oxygen diffusion in the Rh lattice was studied in r2SCAN+rVV10 (remark: the same calculation in r2SCAN missed its lab check), where its activation enthalpy of diffusion, including any defect formation enthalpy equals 1.55 eV.
self-diffusion in bulk Ru was studied in DFT-PBEsol (remark: the same calculation in r2SCAN missed its lab check), where its activation enthalpy of diffusion, including any defect formation enthalpy equals 5.57 eV.
Within RPBE, diffusion of Zn along the fcc Cu Σ5 (210)[001] symmetric tilt GB (remark: the same calculation in r2SCAN missed its lab check; may depend on the cell's width) is found to have a [001] diffusion activation energy, migration plus any defect formation of 0.70 eV, an activation energy difference relative to bulk diffusion, along the easiest direction of -0.94 eV and an activation energy in the easiest direction minus the bulk value, plus the segregation energy of -1.09 eV.
Within RPBE, diffusion of Ni along the fcc Ag Σ5 (210)[001] symmetric tilt GB (remark: the same calculation in r2SCAN missed its lab check; may depend on the cell's width) is found to have a [001] diffusion activation energy, migration plus any defect formation of 0.77 eV, a [1-20] diffusion activation energy, migration plus any defect formation of 0.83 eV, an activation energy difference relative to bulk diffusion, along the easiest direction of -0.69 eV and an activation energy in the easiest direction minus the bulk value, plus the segregation energy of -0.95 eV.